Simulation summary

* RaB₂S₄ (I422, no. 97): DFT (r2SCAN) volume 22.7 A^3/atom